Computed values

| Crystal | Symmetry | System | Functional | Remark | Hf-177 isotropic HFCC [MHz] | ¹⁷⁷Hf anisotropic hyperfine parameter b (A∥ = a + 2b) [MHz] |
|---|---|---|---|---|---|---|
| HfO2 | Pca21 | Mg on Hf's site next to Mg on Hf's site, charge -1, spin 1/2, about C1 symmetry, nucleus: Hf with 7 O at 2.06 to 2.28 Å, 4.14 Å from the atom with the most spin | DD-PBE0 on HSE06 geometries | this charge is never the stable one; the electron may be partly the host's own; the isotropic part lacks core polarization | 1.47 | 0.46 |